Computed values

Formula	Space group	System	Theory	Remark	Result
amorphous InGaZnO_x (In/Ga/Zn molar ratio 2/1/2)	-	In atom (bonded to 6 O; 3.73 Å from the defect) at an O vacancy holding one H (charge -1; as H on metal; the missing O was bonded to 1 Ga and 3 Zn; nearest metals Zn at 1.7 Å, Ga at 2.1 Å, Zn at 2.5 Å, Zn at 2.8 Å and In at 2.8 Å)	r2SCAN meta-GGA	such values missed their lab check, which had only other elements; a learned potential made the glass; it may ionize in a larger cell; metals trap two of the electrons, and in HSE06 such forms are almost never as stable as charge +1	¹¹⁵In C_Q 204 MHz; quadrupolar asymmetry 0.59
the first intermediate in the aqueous cleavage of the Si-O bond of Si(NH2)(OH)2-OSiH3 (a cluster model of silicon oxynitride) by two HF	-	3 further explicit waters, etchant at 1 mol/L, its parts already together, associative path; at this point: adduct	B3LYP-D4/C-PCM	-	internuclear distance of the scissile Si–O bond to the leaving group 1.655 Å; Si-F bond length (entering group) 1.711 Å; angle of the new bond relative to the bond to the leaving group 93 deg
O vacancy near the amorphous La₂O₃/amorphous SiO₂ interface	-	a-La₂O₃ side, 4.9 Å from interface 1, site with 4 La nearest neighbors	HSE06 hybrid DFT	one site in one model; the glass itself may hold the carrier; includes a wider rearrangement of the stack; the carrier is trapped on other atoms nearby; not converged with the cell's size; this method missed its lab check	thermodynamic charge-state transition energy (0/-1) measured from the valence band top of amorphous La₂O₃ 4.29 eV; E_C − E_t (0/-1, a-La₂O₃) 0.43 eV; thermodynamic charge-state transition energy (0/-1) measured from the valence band top of amorphous SiO₂ 6.43 eV; E_C − E_t (0/-1, a-SiO₂) 1.04 eV; thermodynamic charge-state transition energy (-1/-2) measured from the valence band top of amorphous La₂O₃ 4.48 eV; E_C − E_t (-1/-2, a-La₂O₃) 0.25 eV
polar orthorhombic (Pca21) ZrO2 with N on 1.56% of the anion sites and Cl on 1.56% of the anion sites	-	stress-free, Zr32O62NCl cell, uniform polarization reversal with oxygen crossing the cation planes, through Pbcm	r2SCAN meta-GGA	the same calculation in r2SCAN+rVV10 missed its lab check; real films switch at far lower fields	forward intrinsic coercive field (maximum-slope estimate from the switching path) 13.6 MV/cm; intrinsic E_c from the steepest slope of the path (backward) 13.4 MV/cm
the reactant complex of the gas-phase ligand exchange Ta(CH3)2I3 + Al(CH3)3 → Ta(CH3)3I2 + Al(CH3)2I	-	singlet	ωB97M-V//ωB97X-D3(BJ)	not checked against measurements	enthalpy at 298 K with respect to the infinitely separated reactants -30.8 kJ mol⁻¹
ZB InP	-	sulfur–vacancy complex (S(P)–V(In)), lowest formation energy configuration for each q	DD-r2SCAN	-	relaxation volume ΔV_rel of the -2 charge state, Fermi energy at the valence band edge -18.3 Å^3; relaxation volume in charge state -2 with the Fermi level at the conduction band minimum -46.4 Å^3; dΔE_f/dε for (001) in-plane biaxial strain (positive in tension), q = -2, ε_F = 0 at the VBM 74 meV/%; strain derivative of the defect formation energy for uniaxial stress along [110] (tensile strain positive), charge state -2, E_F at the VBM, minimum over defect orientations 33 meV/%; max. dE_f/dε over orientations (uniaxial stress ∥ [110], tensile ε > 0, q = -2, E_F = E_VBM) 41 meV/%
Pd at the Rh/β-Si₃N₄ coincidence phase boundary, (111) plane of Rh against (0001) plane of β-Si₃N₄	-	one solute per 1.56 nm² of interface, lattice-matched at 25:3 surface cells with a 30° twist, mismatch strain of 2% and 2% taken up by Si₃N₄	RPBE	the same calculation in r2SCAN missed its lab check; an idealized interface, with no sites tried inside the Si3N4; the fracture surfaces are metastable	Rice-Wang change in work of separation per solute atom, solute on the Rh fracture surface (negative if embrittling) 0.03 eV
a Si vacancy near the interface of nitrided SiO2 on Si(110)	-	2.7 Å into the Si from interface 1, at a site bonded to 4 Si, Fermi level at the VBM of Si, against Si	HISS	one site in one model; the defect moves or rebonds away from this site; includes a wider rearrangement of the stack; its rebonding leaves an atom further out short of a bond; not checked against measurements	formation energy of the defect with charge q = 0 3.34 eV
(001) SnF₄ surface	-	reaction Sn(CF3COO)4* → Sn vacancy + Sn(CF3COO)4(g) at a top Sn atom (originally bonded to 6 F), in-plane supercell area: 1.65 nm2	HSE06-D3(BJ)//r2SCAN+rVV10	not checked against measurements; a state may be metastable	etch product desorption energy 2.78 eV
the reaction O2* → 2 O* on Rh(111) precovered with 1.9 (MeCp) per nm²	-	1.57 nm² cell	harmonic transition-state theory on r2SCAN+rVV10//rev-vdW-DF2	the same calculation in rev-vdW-DF2 missed its lab check on clean surfaces' barriers; any barrier to entering the layer is left out; the slab's lower magnetic state isn't used	common logarithm of the reaction probability per surface collision from the gas phase at 300 °C, layer blocking not included 0.0
formation of [Cu(SiH₂Cl)(acac)Cl] from [Cu(acac)] and SiH₂Cl₂ by gas-phase oxidative addition	-	acac: acetylacetonate	ωB97X-D3(BJ)	a species has a lower, rearranged form; a species is a high-lying triplet, not what would really form	silicon–chlorine distance across the broken bond in the product 3.19 Å; Mayer bond order of the broken Si-Cl bond in the product 0.10; product Cu-Si bond length (bond formed by the reaction) 2.63 Å; Mayer bond order of the product's new copper–silicon bond 0.34; product Cu-Cl bond length (bond formed by the reaction) 2.15 Å; Mayer bond order of the product's new copper–chlorine bond 0.95
ordered Hf₀.₅Zr₀.₅O₂	Pc	aluminum–lanthanum complex (Al(Zr)–La(Hf)), polar orthorhombic phase, Hf and Zr in alternate (001) planes, charge -1, spin 1/2, about C1 symmetry, nucleus: Hf with 7 O at 2.05 to 2.20 Å, 3.27 Å from the atom with the most spin	r2SCAN on HSE06 geometries	this charge is never the stable one	site spin magnetisation (Voronoi-cell integration) -0.005 electrons